We ran r²SCAN on Li$_2$PuF$_6$ in P-31m and found that its hole eff. mass (ab plane) is 31 m₀ and its hole effective mass along the c axis is 8.9 m₀. We ran r²SCAN on TaVMo$_{14}$ in Cmmm and found that its V$_{zz}$(V) is -0.58 ×10²¹ V/m², its V quadrupolar asymmetry parameter η$_Q$ is 0.31, its magnitude of e²qQ/h at the V site is 0.734 MHz and its highest-frequency V NQR line is 0.156 MHz.